formula  space group  case  theory  remark  result
e + SiClBrI<sub>2</sub> → Br + SiClI<sub>2</sub>+ + 2e (dissociative ionization, gas phase)  -  -  CCSD(T)//ωB97X-D3(BJ)  not checked against measurements  thermochemical threshold at 0 K 11.02 eV
splitting of chemisorbed HF into fluorine and hydrogen adatoms on Rh(111) pre-covered by fluorine at 13.9 atoms/nm²  -  lateral cell area: 1.01 nm²  rev-vdW-DF2  this method missed its lab check on clean surfaces' barriers; an adsorbed state may be short-lived; the reactant is unbound in this method, so this means little; the top lies below the separated reactants or products  activation energy (E<sub>a</sub>) relative to the adsorbed reactant state 2.10 eV
the aqueous cleavage of the Ge-O bond of GeCl3-OGeH3 (a cluster model of GeO2) by F⁻  -  3 further explicit waters, etchant at 1 mol/L, associative path  ωB97M-V/C-PCM//B3LYP-D4  this method missed its lab check  reactant-complex free energy at 25 °C, referenced to the free reactants 49.2 kJ/mol; Gibbs free energy at 25 °C of adduct intermediate Int1 referenced to the infinitely separated reactants -19.5 kJ/mol; Gibbs energy of the Ge–O bond-forming transition state (TS2) at 25 °C measured from the reactants at infinite separation -9.9 kJ/mol; free energy of intermediate 2 (an adduct) with respect to the isolated reactants at 25 °C -30.4 kJ/mol; ΔG(TS3, 3 H transfers) vs. separated reactants at 25 °C -8.1 kJ/mol; relative Gibbs energy of intermediate 3 (adduct, 25 °C, separated reactants = 0) -35.9 kJ/mol
amorphous 5:1:3 indium-gallium-zinc oxide  -  Ga atom (bonded to 4 O; 2.64 Å from the defect) at interstitial H (charge -1; as H on metal; nearest metals In at 1.8 Å, Ga at 2.0 Å, Ga at 2.6 Å, Zn at 2.8 Å and In at 3.4 Å)  HSE06 on r2SCAN geometries  such values missed their lab check; a learned potential made the glass; usually not the lowest form at this charge  C_Q(⁷¹Ga) -11.4 MHz
the reaction HN(CH3)2* → CH3NHCH2* + H* on Al/Co-terminated CoAl(110)  -  -  harmonic transition-state theory on RPBE//rev-vdW-DF2  -  200 °C forward rate constant, log10(k/s⁻¹) 5.4; 300 °C forward rate constant, log10(k/s⁻¹) 6.7; 400 °C forward rate constant, log10(k/s⁻¹) 7.6; log10 of the backward rate constant in site⁻¹ s⁻¹ at 300 °C and unit coverages 4.2; log10 of the reactive sticking probability at 300 °C -9.0
monoclinic HfO2  P21/c  interstitial F, net spin 1 μB at charge 0 and 0 μB at charge -1, in a metastable form at charge -1  HISS  the host also self-traps holes; such values missed their lab check  vertical emission energy for radiative capture of a hole by the defect in charge state -1 0.53 eV; vertical photoionisation energy for hole release from charge state 0 4.23 eV
interstitial H in amorphous In-Zn oxide (In:Zn = 1:3)  -  -  HSE06  a learned potential made the glass; not checked against measurements; only 7 of 28 sites gave a value; in r2SCAN it would probably ionise first at some sites; a larger cell would probably lower r2SCAN's barrier at most sites  standard deviation across sites of the minimum activation energy for a single hop of H from a metal to a hydroxyl, in the -1 charge state 0.38 eV
4H-SiC  -  Au-on-C substitution (Au<sub>C</sub>), 2b site, CN = 4 (Si), d<sub>avg</sub> = 1.88 Å  DD-RSH-CAM  a further charge may be stable  most positive stable charge state 3 e; lower end of the stable charge-state range -1 e
Ta  Im-3m  randomly placed interstitial C atoms, 6.0 per 100 lattice sites  PBEsol  -  DOS at E<sub>F</sub> 1.1 states/(eV atom)
Pca2_1 ZrO<sub>2</sub>:Ge (6.25% of cation sites) with the dopants placed in successive adjacent cation planes perpendicular to the polar phase's c axis  -  no applied stress, Zr<sub>30</sub>Ge<sub>2</sub>O<sub>64</sub> model cell, single-domain crystal, axis convention: 1 the longest axis, 3 parallel to P on the fluorite-referenced branch  r²SCAN  not checked against measurements  stiffness coefficient C44 70 GPa; stiffness coefficient C55 38 GPa; stiffness coefficient C66 84 GPa
CH<sub>3</sub>CHOH* dissociation to CH<sub>2</sub>CHOH* + H* at the (0001) surface of ruthenium  -  -  rev-vdW-DF2  not checked against measurements  reaction energy for separately adsorbed reactants and products -0.43 eV
the gas-phase dissociative ionization e⁻ + HfF4(py) → HfF4⁺ + pyridine + 2 e⁻  -  py: pyridine  B2GP-PLYP-D3(BJ)//ωB97X-D3(BJ)  not checked against measurements  thermochemical threshold at 0 K 15.46 eV
water-induced Si–C bond rupture in a low-κ organosilicate modeled as a SiF<sub>3</sub>-CH<sub>3</sub> cluster in aqueous solution  -  no further explicit waters, etchant at 1 mol/L, direct path with no adduct  ωB97M-V/SMD//B3LYP-D4  this method missed its lab check  reactant-complex free energy at 25 °C, referenced to the free reactants 12.5 kJ/mol; Gibbs energy of the transition state relative to the separated reactants (Si-O forms, Si-C breaks and H transfer, 25 °C) 194.2 kJ/mol; Gibbs free energy of the product complex relative to the separated reactants at 25 °C -59.8 kJ/mol
amorphous InGaZnO4 of low density (4.75 g/cm³)  -  O atom (neighbours Zn at 1.95 Å (which has 4 O), In at 2.09 Å (5 O), In at 2.09 Å (3 O); 3.78 Å from the defect) at an O vacancy holding one H (charge 0; as H on metal; the missing O was bonded to 2 In and 1 Ga; nearest metals Ga at 1.7 Å, In at 1.9 Å, Ga at 3.3 Å, In at 3.4 Å and Zn at 3.7 Å)  LAK on r2SCAN geometries  not checked against measurements; a learned potential made the glass; this form is never the stable one in HSE06  isotropic ¹⁷O hyperfine constant a<sub>iso</sub> -84.0 MHz; ¹⁷O hyperfine principal value (smallest in magnitude) -73.0 MHz; principal ¹⁷O HFCC (middle in magnitude) -74.0 MHz; largest-magnitude ¹⁷O A-tensor principal component -105 MHz
initially bare Cu(110), after adsorbing 11.2 S per nm²  -  removal of one surface atom as Cu(g), 0.72 nm² cell  r2SCAN+rVV10  not checked against measurements; a rebuilt layer, which a real surface needn't reach; an upper bound  lowest removal energy found among the sites, with any ligands supplied by the surface 4.48 eV
reaction of adsorbed MoH<sub>2</sub> with adsorbed H to form adsorbed MoH and adsorbed H<sub>2</sub> on the Si-terminated (110) facet of Mo<sub>3</sub>Si  -  -  RPBE//rev-vdW-DF2  -  activation energy relative to the separately adsorbed reactants 0.22 eV
(0001)-oriented α-Al<sub>2</sub>O<sub>3</sub> with its surface hydroxylated to 15.3 bridging OH per nm²  -  surface O atom (bonded to H and 2 Al, and to Hf of the adsorbate; donating 2 H bonds to O; level with the adsorbate-free surface's top heavy atom; one of 3 alike) beside intact adsorbed HfCl4, adsorbate coverage of 0.73 per nm²  PBEsol ΔSCF on r2SCAN+rVV10 geometries  its lab check passed, but had no case like this  O 1s binding energy (referenced to the vacuum level of the adsorbate-free surface, calibrated to one measured line) 536.12 eV; oxygen 1s core-electron binding energy shift (ΔCEBE) from the same level in the substrate 1.78 eV
the aqueous half-reaction [VO(OH)2(H2O)2] + H2O + H⁺ + e⁻ ⇌ [V(OH)3(H2O)3]  -  -  r2SCAN-D4/SMD//B3LYP-D4 with no outer waters  the same calculation in ωB97M-V/SMD missed its lab check; the method's mean absolute error on like measurements is 0.26 V  E° vs SHE -0.30 V
aqueous conversion of [Pt(C3H2O4)(H2O)2] (square planar, singlet, ligand bound by 2 carboxyl O) to [Pt(C3H3O4)(OH)(H2O)2] (square planar, singlet, ligand bound by 1 carboxyl O, protonated at carboxyl O)  -  balanced by liquid water; ligand, in any protonation state: malonate  PBE0-D3(BJ)/SMD//B3LYP-D4 with no outer waters  not checked against measurements; a structure keeps a stray imaginary mode  ΔG° at 25 °C 27.7 kJ/mol
beta-Si<sub>3</sub>N<sub>4</sub>  P6<sub>3</sub>/m, No. 176  Li-on-Si substitution (Li<sub>Si</sub>)  HSE06  -  lower end of the stable charge-state range -3 e
OH⁻-mediated Si–O bond scission in the SiO<sub>2</sub> model cluster SiF<sub>3</sub>-OSi(OH)F<sub>2</sub> in water  -  3 additional explicit water molecules, 1 M etchant, associative pathway, not the lowest path found  ωB97M-V/C-PCM//B3LYP-D4  this method missed its lab check; rough, as a constrained structure stands in for a saddle  Gibbs free energy of activation ΔG‡ at 25 °C for the greatest climb from the reactants or any previously reached minimum 65.4 kJ/mol
step Ti(c-CCHCHCHCHCH)(C<sub>6</sub>H<sub>6</sub>)(ad) → Ti(C<sub>6</sub>H<sub>6</sub>)(ad) + c-CCHCHCHCHCH(ad) at the N/Ti-terminated (100) face of TiN  -  -  optB88-vdW//rev-vdW-DF2  this method puts whole depositions too far uphill  reaction energy for separately adsorbed reactants and products 1.27 eV
amorphous WO<sub>3</sub> surface bearing 4.1 OH groups per square nanometer, a model of the native oxide on W metal  -  MoCl5 adsorbed on a full inhibitor layer of (dimethylamino)trimethylsilane (bound by SiMe3(NMe2) + H* → SiC3H9* + C2H7N; 2.7 per nm²), less one molecule per cell,, slab cell with a surface area of 1.46 nm²  transition-state theory on r2SCAN+rVV10  not checked against measurements; one patch of a glass that a learned potential made; with estimated vibrations  molecular desorption activation energy from the local Arrhenius slope at 400 °C 0.79 eV; log10 of the frequency factor for molecular desorption in s⁻¹ at 400 °C 17.3; log10(k<sub>des</sub>/s⁻¹) for molecular desorption at 250 °C 9.7; log10(k<sub>des</sub>/s⁻¹) for molecular desorption at 400 °C 11.4; log10(k<sub>des</sub>/s⁻¹) for molecular desorption at 550 °C 12.4
a-InGaO (In:Ga = 1:2)  -  O atom (neighbours Ga at 1.83 Å (which has 4 O), In at 2.08 Å (5 O), In at 2.08 Å (4 O); 2.09 Å from the defect) at an O vacancy holding one H (charge +1; as H on metal; the missing O was bonded to 4 In; nearest metals In at 2.1 Å, In at 2.2 Å, In at 2.3 Å, Ga at 3.3 Å and In at 3.6 Å)  LAK on r2SCAN geometries  such values missed their lab check; a learned potential made the glass  ¹⁷O quadrupole coupling constant (C_Q) 4.98 MHz; quadrupolar asymmetry parameter η<sub>Q</sub> 0.41
gas-phase dissociative ionization e⁻ + SnH3(tBu) → SnH2(tBu) + H⁺ + 2 e⁻  -  -  CCSD(T)//ωB97X-D3(BJ)  not checked against measurements  thermochemical threshold at 0 K 16.81 eV
wurtzite ZnO  P63mc  N on O's site, charge +1, spin 1, about C1 symmetry, nucleus: Zn with 3 O at 1.92 Å and 1 N at 2.19 Å, 2.19 Å from the atom with the most spin, mean of 2 alike  HSE06  this charge is never the stable one; the isotropic part lacks core polarization  isotropic hyperfine coupling constant of ⁶⁷Zn -24.9 MHz; axial component (A∥ − A<sub>iso</sub>)/2 of the ⁶⁷Zn hyperfine tensor 4.28 MHz
otherwise H-covered Si(001)-2×1 with rebonded SB steps  -  reaction AsH2C(CH3)3(g) → AsHC(CH3)3* + H* (dissociative adsorption) at two neighbouring rebonded atoms at a step's foot (bare Si and bare Si), 4.73 nm² cell  rev-vdW-DF2//r2SCAN+rVV10  r2SCAN+rVV10 missed its lab check on barriers; a lower path may exist  E<sub>a</sub> from the adsorbed state 0.08 eV; E<sub>TS</sub> − E(separated reactants) -1.26 eV; reverse reaction barrier 1.64 eV
dehydrated a-SiO<sub>2</sub> surface carrying free OH groups (1.4 per nm²) alongside strained, exposed Si atoms  -  C atom (bonded to 2 H and 2 C; the lower in binding energy of 2 such) of intact adsorbed BuSH, adsorbate coverage of 0.69 per nm²  r2SCAN on r2SCAN+rVV10 geometries  one small patch, and a learned potential made the glass; the surface is metastable, as it has a lower form  ground-state Bader charge of C 0.15 e; final-state Bader charge of C, including the core-hole charge -1.05 e; Bader electrons gained by the adsorbate upon core-hole creation (overestimates the charge transfer) 0.07
the gas-phase reaction AlH2(NMe2) → AlH2 + NMe2  -  -  r2SCAN-D4//PBE0-D3(BJ)  not checked against measurements  bond dissociation enthalpy (BDE) at 298 K 371.0 kJ/mol
shorted capacitor of wurtzite Al0.67Sc0.33N (0001) on Pt(111) and under Ti-ended TiN(111)  -  8 cation planes thick, ordered alloy with zigzag chains of the rarer cation, fcc Pt and rock-salt TiN strained to fit the film, abrupt single-domain model, polarized away from the top interface  r2SCAN+rVV10  not checked against measurements; the top electrode is strained by up to 5.6%  out-of-plane zero-field polarization of the structure at the film center, relative to the layered hexagonal phase 114.1 μC cm⁻²; D at the film center 118.5 μC cm⁻²; out-of-plane strain at the film center relative to bulk with the same in-plane lattice parameters 1.0 %
anatase TiO<sub>2</sub> co-doped with 2 In and 1 W on Ti sites per 8 formula units  -  most stable of the configurations tested, unstressed, P1 space group, axes in the ideal anatase setting with a ≤ b  PBEsol  not checked against measurements; the cell is polar, so this may be a frozen ferroelectric's response; includes local shifts around the defects  polarization P from ionic displacements and formal charges 6.3 μC cm⁻²
wurtzite ZnO doped with Sc (4.17% of cation sites), charge-compensated by cation vacancies (2.08% of cation sites)  -  no applied stress, one SQS realization with cell contents Zn<sub>45</sub>Sc<sub>2</sub>O<sub>48</sub>, uniformly poled (one domain)  r²SCAN  the same calculation in r2SCAN+rVV10 missed its lab check; functionals disagree widely  d33 29.9 pm/V; d33,f (clamped film, along c) 15.33 pm/V